Calculated properties

According to r²SCAN, γ-tellurium dioxide (P2_12_12_1) has an elastic stiffness constant C11 of 59.4 GPa, an elastic stiffness constant C12 of 6.8 GPa, an elastic stiffness constant C13 of 8.6 GPa, an elastic stiffness constant C22 of 56.1 GPa, an elastic stiffness constant C23 of 26.2 GPa and an elastic stiffness constant C33 of 51.2 GPa.
According to r²SCAN+rVV10, Ba2MgPd (R3m) has an elastic stiffness constant C11 of 29.8 GPa, an elastic stiffness constant C12 of 22.6 GPa, an elastic stiffness constant C13 of 7.9 GPa, an elastic stiffness constant C33 of 20.8 GPa, an elastic stiffness constant C44 of 4.5 GPa and an elastic stiffness constant C14 of 1.8 GPa.
According to r²SCAN, Ti9Se2 (Pbam) has an elastic stiffness constant C44 of 72.9 GPa, an elastic stiffness constant C55 of 59.2 GPa and an elastic stiffness constant C66 of 61.7 GPa.
According to r²SCAN, GaAl(PO4)2 (C2) has an elastic stiffness constant C46 of -0.2 GPa.
At the r²SCAN level, NbPd9Sn2 (P4/mmm) shows an elastic stiffness constant C11 of 254 GPa, an elastic stiffness constant C12 of 146 GPa, an elastic stiffness constant C13 of 141 GPa, an elastic stiffness constant C33 of 243 GPa, an elastic stiffness constant C44 of 77.5 GPa and an elastic stiffness constant C66 of 88.2 GPa.
At the r²SCAN+rVV10 level, VO3 (C2/m) shows an elastic stiffness constant C44 of 11.8 GPa, an elastic stiffness constant C55 of 5.7 GPa, an elastic stiffness constant C66 of 40.3 GPa, an elastic stiffness constant C15 of 2.1 GPa, an elastic stiffness constant C25 of -0.3 GPa and an elastic stiffness constant C35 of -1.1 GPa.
According to r²SCAN, SrCa6Ir (C2/c) has an elastic stiffness constant C11 of 34.2 GPa, an elastic stiffness constant C12 of 7.6 GPa, an elastic stiffness constant C13 of 8.7 GPa, an elastic stiffness constant C22 of 31.5 GPa, an elastic stiffness constant C23 of 10.2 GPa and an elastic stiffness constant C33 of 29.5 GPa.
According to r²SCAN+U, MgMnVF6 (P4_2nm) has an elastic stiffness constant C11 of 122 GPa, an elastic stiffness constant C12 of 96.8 GPa, an elastic stiffness constant C13 of 76.9 GPa, an elastic stiffness constant C33 of 179 GPa, an elastic stiffness constant C44 of 34.4 GPa and an elastic stiffness constant C66 of 89.0 GPa.
At the r²SCAN+rVV10 level, SbAs2Se6 (C2/c) shows an elastic stiffness constant C44 of 20.5 GPa, an elastic stiffness constant C55 of 20.5 GPa, an elastic stiffness constant C66 of 18.7 GPa, an elastic stiffness constant C15 of 12.1 GPa, an elastic stiffness constant C25 of 12.0 GPa and an elastic stiffness constant C35 of 6.6 GPa.
According to r²SCAN, RbLiO (Pnma) has an elastic stiffness constant C11 of 72.5 GPa, an elastic stiffness constant C12 of 4.9 GPa, an elastic stiffness constant C13 of 29.2 GPa, an elastic stiffness constant C22 of 116 GPa, an elastic stiffness constant C23 of 10.7 GPa and an elastic stiffness constant C33 of 43.8 GPa.
According to r²SCAN, V3Ru2 (P4/mmm) has an elastic stiffness constant C11 of 389 GPa, an elastic stiffness constant C12 of 181 GPa, an elastic stiffness constant C13 of 171 GPa, an elastic stiffness constant C33 of 394 GPa, an elastic stiffness constant C44 of 89.6 GPa and an elastic stiffness constant C66 of 95.8 GPa.
According to r²SCAN, Sr2Cu2HfSe5 (C2/m) has an elastic stiffness constant C46 of 6.3 GPa.
According to r²SCAN, Ag2PdF6 (P-31m) has an elastic stiffness constant C11 of 89.2 GPa, an elastic stiffness constant C12 of 66.0 GPa, an elastic stiffness constant C13 of 72.2 GPa, an elastic stiffness constant C33 of 90.9 GPa, an elastic stiffness constant C44 of 21.1 GPa and an elastic stiffness constant C15 of 11.3 GPa.
At the r²SCAN level, Nb5Ga4 (P6_3/mcm) shows an elastic stiffness constant C11 of 319 GPa, an elastic stiffness constant C12 of 110 GPa, an elastic stiffness constant C13 of 91.3 GPa, an elastic stiffness constant C33 of 318 GPa and an elastic stiffness constant C44 of 89.4 GPa.
According to r²SCAN, NdCuW2O8 (P-1) has an elastic stiffness constant C24 of 0.7 GPa, an elastic stiffness constant C25 of 10.0 GPa, an elastic stiffness constant C26 of -37.1 GPa, an elastic stiffness constant C34 of 7.6 GPa, an elastic stiffness constant C35 of -17.6 GPa and an elastic stiffness constant C36 of -21.7 GPa.
According to r²SCAN, BaCa2Ag4 (Immm) has an elastic stiffness constant C44 of 20.1 GPa, an elastic stiffness constant C55 of 15.7 GPa and an elastic stiffness constant C66 of 21.3 GPa.
At the r²SCAN+U level, Gd2Mo2O7 (I41/a) shows an elastic stiffness constant C11 of 311 GPa, an elastic stiffness constant C12 of 142 GPa, an elastic stiffness constant C13 of 132 GPa, an elastic stiffness constant C33 of 311 GPa, an elastic stiffness constant C44 of 88.2 GPa and an elastic stiffness constant C66 of 95.6 GPa.
According to r²SCAN+U, Zn2Cr2O7 (Cm) has an elastic stiffness constant C11 of 174 GPa, an elastic stiffness constant C12 of 79.8 GPa, an elastic stiffness constant C13 of 75.2 GPa, an elastic stiffness constant C22 of 173 GPa, an elastic stiffness constant C23 of 108 GPa and an elastic stiffness constant C33 of 189 GPa.
At the r²SCAN+U level, MgFeV(P2O7)2 (P1) shows an elastic stiffness constant C11 of 148 GPa, an elastic stiffness constant C12 of 48.2 GPa, an elastic stiffness constant C13 of 44.4 GPa, an elastic stiffness constant C22 of 134 GPa, an elastic stiffness constant C23 of 49.8 GPa and an elastic stiffness constant C33 of 113 GPa.
According to r²SCAN, Li4P2O7 (P21/c) has an elastic stiffness constant C46 of -2.8 GPa.
According to r²SCAN+U, brandtite Ca2Mn(AsO4)2·2H2O has an elastic stiffness constant C46 of 2.0 GPa.
According to r²SCAN, MgGaAl4 (Cmmm) has an elastic stiffness constant C11 of 118 GPa, an elastic stiffness constant C12 of 59.6 GPa, an elastic stiffness constant C13 of 64.1 GPa, an elastic stiffness constant C22 of 109 GPa, an elastic stiffness constant C23 of 39.9 GPa and an elastic stiffness constant C33 of 117 GPa.
At the r²SCAN level, Hf6MnGa2 (P-62m) shows an elastic stiffness constant C11 of 190 GPa, an elastic stiffness constant C12 of 66.0 GPa, an elastic stiffness constant C13 of 90.4 GPa, an elastic stiffness constant C33 of 131 GPa and an elastic stiffness constant C44 of 84.9 GPa.
According to r²SCAN+rVV10, C10H5Cl4NS2 (P2_1) has an elastic stiffness constant C11 of 15.6 GPa, an elastic stiffness constant C12 of 6.8 GPa, an elastic stiffness constant C13 of 11.0 GPa, an elastic stiffness constant C22 of 20.2 GPa, an elastic stiffness constant C23 of 6.3 GPa and an elastic stiffness constant C33 of 15.2 GPa.
According to r²SCAN, LiBiPd2O4 (P4/nmm) has an elastic stiffness constant C11 of 127 GPa, an elastic stiffness constant C12 of 88.4 GPa, an elastic stiffness constant C13 of 66.3 GPa, an elastic stiffness constant C33 of 89.7 GPa, an elastic stiffness constant C44 of 38.0 GPa and an elastic stiffness constant C66 of 50.0 GPa.
At the r²SCAN level, AgSO3F (P21) shows an elastic stiffness constant C44 of 5.5 GPa, an elastic stiffness constant C55 of 5.9 GPa, an elastic stiffness constant C66 of 11.7 GPa, an elastic stiffness constant C15 of -1.3 GPa, an elastic stiffness constant C25 of -2.4 GPa and an elastic stiffness constant C35 of -1.0 GPa.
According to r²SCAN, Ba5Pt2O9(O2) (C2/c) has an elastic stiffness constant C44 of 35.3 GPa, an elastic stiffness constant C55 of 31.9 GPa, an elastic stiffness constant C66 of 35.2 GPa, an elastic stiffness constant C15 of 5.8 GPa, an elastic stiffness constant C25 of 2.1 GPa and an elastic stiffness constant C35 of 7.7 GPa.
At the r²SCAN level, BiCdS2Cl (Pnma) shows an elastic stiffness constant C11 of 59.7 GPa, an elastic stiffness constant C12 of 33.2 GPa, an elastic stiffness constant C13 of 31.1 GPa, an elastic stiffness constant C22 of 85.6 GPa, an elastic stiffness constant C23 of 26.3 GPa and an elastic stiffness constant C33 of 54.7 GPa.
According to r²SCAN, MAX-phase Zr2GaC has an elastic stiffness constant C11 of 282 GPa, an elastic stiffness constant C12 of 73.1 GPa, an elastic stiffness constant C13 of 71.8 GPa, an elastic stiffness constant C33 of 236 GPa and an elastic stiffness constant C44 of 88.1 GPa.
At the r²SCAN+rVV10 level, C14H14N4O6 (P-1) shows an elastic stiffness constant C24 of 1.6 GPa, an elastic stiffness constant C25 of 6.4 GPa, an elastic stiffness constant C26 of 4.4 GPa, an elastic stiffness constant C34 of -1.2 GPa, an elastic stiffness constant C35 of -0.1 GPa and an elastic stiffness constant C36 of 0.1 GPa.
According to r²SCAN, Zn2Ge2As3P (C2) has an elastic stiffness constant C44 of 59.1 GPa, an elastic stiffness constant C55 of 41.7 GPa, an elastic stiffness constant C66 of 60.6 GPa, an elastic stiffness constant C15 of -13.7 GPa, an elastic stiffness constant C25 of 0.8 GPa and an elastic stiffness constant C35 of 13.4 GPa.
According to r²SCAN+U, rubidium vanadyl phosphate (P2_12_12_1) has an elastic stiffness constant C44 of 24.5 GPa, an elastic stiffness constant C55 of 20.8 GPa and an elastic stiffness constant C66 of 21.1 GPa.